Simulation summary

Within DD-RSH-CAM, Cl on the O site (Cl$_\text{O}$) in tetragonal BaTiO$_3$ (P4mm) (on the 1b site with 2 Ti neighbours at a mean 2.05 Å) (remark: the perfect host is probably unstable at 0 K) is found to have a closest chlorine–titanium distance, charge state +1 of 2.39 Å, a chlorine displacement from the lattice site in the +1 charge state of 0.11 Å, a closest chlorine–titanium distance, charge state 0 of 2.38 Å and a chlorine displacement from the lattice site in the 0 charge state of 0.11 Å.
An In atom (neighbours O at 2.14, 2.19, 2.19, 2.21 and 2.28 Å; H at 1.82 Å; nearest metal Ga at 3.12 Å; 1.82 Å from the defect) at interstitial H (charge -1; as H on metal; nearest metals In at 1.8 Å, In at 2.1 Å, In at 2.9 Å, In at 2.9 Å and In at 3.2 Å) in amorphous InGaZnO_x (In/Ga/Zn molar ratio 10/1/1) was studied in LAK ΔSCF on r2SCAN geometries (remark: not checked against measurements; a learned potential made the glass; usually not the lowest form at this charge; without the cell's charged background, about 0.2 eV higher per unit of positive charge), where its In 3d XPS binding energy shift vs. the mean over In atoms in the defect-free film equals -0.16 eV.
a two-atom system of uncharged Ag and Pt in free space (lowest electronic state found, spin-unrestricted) was studied in scalar-relativistic LDA (remark: unlike r2SCAN's), where its difference between the numbers of majority- and minority-spin electrons at 0.45 Å equals 3 and its difference between the numbers of majority- and minority-spin electrons at 1.1 Å equals 1.
the TiCl$_4$* + AlI$_2$* ⟶ AlClI$_2$* + TiCl$_3$* step at the Al-terminated γ-TiAl (110) slab was studied in harmonic transition-state theory on r2SCAN+rVV10//rev-vdW-DF2 (remark: the same calculation in rev-vdW-DF2 missed its lab check on barriers; the energy of spin polarization is rev-vdW-DF2's; the slab's lower magnetic state isn't used; further bonds break past the saddle), where its log10 k$_b$ (s⁻¹ per site, unit coverages) at 300 °C equals 11.7.
Within LAK, Si on Ti's site in a stack of monoclinic HfO2(010) between TiN(001) electrodes (in the electrode's outer plane at interface 1, at a site bonded to 5 N + 1 O, 9.4×10¹³ per cm²) (remark: one site in one model; only its sign was checked against measurements) is found to have a shift in electron barrier height (positive if the EWF increases) of -0.09 eV.
Within PBEsol ΔSCF on r2SCAN+rVV10 geometries, a Si atom (in ClSi; bonded to Cl, and to 4 Mo of the surface) of reacted SiCl4 (split into ClSi (on Mo) and 3 × Cl (on Mo)) on bare Mo(110) (coverage 0.89 per nm²) (remark: not checked against measurements; other products may be lower) is found to have a XPS chemical shift of Si 2p3/2 vs. Si bonded to 4 Cl in SiCl$_4$(g) (adsorbate-free surface work function added) of -5.92 eV.
the gas-phase ion-pair formation e⁻ + SiMe2(SMe) → SiMe(SMe)⁺ + CH3⁻ + e⁻ was studied in B2GP-PLYP-D3(BJ)//ωB97X-D3(BJ) (remark: not checked against measurements), where its thermochemical threshold E$_{th}$(0 K) equals 10.03 eV.
the Σ59 (7-13)[11-2] symmetric tilt grain boundary in diamond-cubic Ge was studied in HSE06 (remark: not checked against measurements; the cut leaves faces that lie above the crystal's plain ones), where its separation work equals 1.80 J/m2.
Within harmonic transition-state theory on optB88-vdW//rev-vdW-DF2, NHN* → NH* + N* on Ru(10$\bar{1}$1) (remark: the same calculation in rev-vdW-DF2 missed its lab check on barriers) is found to have a log10 of the rate constant of the forward reaction in s⁻¹ at 200 °C of 8.7, a log10 of the rate constant of the forward reaction in s⁻¹ at 300 °C of 9.5, a log10 of the rate constant of the forward reaction in s⁻¹ at 400 °C of 10.1 and a log10 k$_b$ (s⁻¹ per site, unit coverages) at 300 °C of -5.8.
gaseous MoOCl(OtBu)⁻ (doublet, anion of: (tert-butoxo)chlorooxomolybdenum) was studied in ωB97M-V//ωB97X-D3(BJ), where its E$_{elec}$(S = 3/2) − E$_{elec}$(S = 1/2) equals 0.34 eV.
An O atom (bonded to 4 Ga; 2.66 Å from the defect) at an O vacancy holding two H (charge 0; as two H on metals; the missing O was bonded to 3 Ga; nearest metals Ga at 1.7 Å, Ga at 1.9 Å, Ga at 2.1 Å, Ga at 2.9 Å and Ga at 3.2 Å) in amorphous-phase Ga$_2$O$_3$ was studied in HSE06 on r2SCAN geometries (remark: such values missed their lab check; a learned potential made the glass), where its ¹⁷O quadrupole coupling constant (C_Q) equals 3.38 MHz.
An O atom (in C6H5CoO; bonded to C, and to Rh of the surface) of the adsorbed product of the step CoCp(CO)2 → Co(C5H5)(CO)* + CO* on bare (111)-oriented rhodium surface (coverage 1.01 per nm²) was studied in RPBE ΔSCF on r2SCAN+rVV10 geometries (remark: its lab check passed, but had no case like this; the product may have lower forms), where its O 1s XPS peak position on a Fermi-referenced binding-energy scale calibrated with one measured line equals 530.74 eV.
Within scalar-relativistic r2SCAN, a two-atom system of uncharged P and La in free space (lowest electronic state found, spin-unrestricted) (remark: spin-contaminated, so the true ground state's may differ) is found to have a difference between the numbers of majority- and minority-spin electrons at 0.3 Å of 0.00, a difference between the numbers of majority- and minority-spin electrons at 1.5 Å of 0.00 and a difference between the numbers of majority- and minority-spin electrons at 1.6 Å of 0.00.
gaseous RhCl3 (name: rhodium trichloride) was studied in ωB97M-V//ωB97X-D3(BJ) (remark: a ground state's spin is unsure), where its cation relaxation energy (E$_{relaxed}$ − E$_{neutral}$ geometry) equals -0.03 eV and its anion energy change on optimisation from the neutral molecule's geometry equals -1.07 eV.
Within HSE06 ΔSCF on r2SCAN+rVV10 geometries, a P atom (in a molecule with no bond to the surface; bonded to 3 O and C) of intact adsorbed BuPO3H2 on am-SiO$_2$ with a surface OH concentration of 4.1 per nm² (coverage 0.69 per nm²) (remark: not checked against measurements; one small patch, and a learned potential made the glass; the surface is metastable, as it has a lower form) is found to have a core-level P 2p3/2 binding-energy shift (relative to P bonded to 3 O and C in gaseous BuPO3H2) of 0.16 eV.
gaseous GaMe3(C2H4) (name: (ethylene)trimethylgallium) was studied in ωB97X-D3(BJ), where its minimum Ga–C distance between central atom and ligand equals 1.982 Å, its longest centre–ligand distance r$_{max}$(Ga–C) equals 2.718 Å, its smallest C–Ga–C valence angle equals 118 °, its ∠(C–Ga–C)_max equals 119 °, its smallest C-Ga-C2H4 angle equals 94 degrees and its largest C-Ga-C2H4 angle equals 97 degrees.
nickel (111) surface, bare before adsorption, with 4.8 × 10¹⁴ S atoms/cm² adsorbed (0.62 nm² cell) was studied in r2SCAN+rVV10, where its pre-modification mean Bader charge of surface Ni that becomes bonded to 1 added S equals -0.04 e, its avg. Bader partial charge, surface Ni carrying 1 added S, after modification equals 0.10 e, its mean Ni–Ni back-bond length before modification, for back bonds that stay intact, surface Ni bonded to 1 of the added S equals 2.445 Å and its mean Ni–Ni back-bond length after modification, intact back bonds of surface Ni bonded to 1 added S equals 2.453 Å.
gaseous [InMe2Et]2 was studied in PBE0-D3(BJ), where its μ equals 0.01 D, its E(HOMO) equals -6.72 eV, its computed E$_{gap}$ (HOMO-LUMO) equals 6.24 eV, its ZPE equals 711.6 kJ mol⁻¹, its standard entropy S° at 298 K equals 625 J/(mol K) and its ω of the strongest IR band (harmonic) equals 569 cm-1.
Within PBEsol, the band of the rock of CH3 bonded to Si (the highest in wavenumber of 3 such; 3 modes per cell) at the reacting site after the step Si-H* + SiMe3Cl → Si-SiMe3* + HCl on H/Si(100)-(2×1) at 1 ML coverage (one H on each dimerized Si) (1.2 nm² cell) (remark: the product may have lower forms) is found to have an intensity-weighted harmonic frequency ΣI_iω_i/ΣI_i of 820 cm-1.
Within r²SCAN, GaP (F$\bar{4}$3m) (in tension along [100], other stresses relaxed) is found to have a true tensile stress at 30% strain of 27.9 GPa, a true tensile stress at 32.5% strain of 28.3 GPa, a true tensile stress at 35% strain of 28.3 GPa and a true tensile stress at 37.5% strain of 27.6 GPa.
the gas-phase dissociation Ta(O)Me2 → Ta(O)Me + CH3 was studied in r2SCAN-D4//ωB97X-D3(BJ) (remark: not checked against measurements), where its 0 K bond dissociation energy equals 3.25 eV.
Within r²SCAN, CoSi$_2$ (Fm$\bar{3}$m) (fluorite-type structure, under a constant hydrostatic pressure of 8 GPa, in shear on (001) along [110], other stresses relaxed, stress and strain counted from the hydrostatic state) is found to have a shear-induced dilatation at 1.4% shear strain of 0.0 %, a shear-induced dilatation at 3.5% shear strain of 0.0 %, a shear-induced dilatation at 7% shear strain of 0.1 % and a shear-induced dilatation at 10.5% shear strain of 0.2 %.
Within RPBE at r2SCAN's lattice, a Si-on-N antisite adjacent to Hf on the Si site (Si$_\text{N}$–Hf$_\text{Si}$) in beta-Si$_3$N$_4$ (charge +4, Cs symmetry, local vibrational mode: the 2nd highest of 4 found about its light atoms, mostly of atoms other than the defect's Si, in a phonon gap) (remark: its lab check passed, but had no case like this; further local modes may be missing) is found to have a harmonic wavenumber of 799 cm-1.
Within HSE06 on r2SCAN geometries, an O atom (bonded to 1 Ga and 2 Zn at 1.80 to 1.94 Å) in amorphous InGaZnO_x (In/Ga/Zn molar ratio 1/1/2) (defect-free, quenched sample 1) (remark: such values missed their lab check; a learned potential made the glass) is found to have a ¹⁷O quadrupole coupling constant (C_Q) of 4.87 MHz.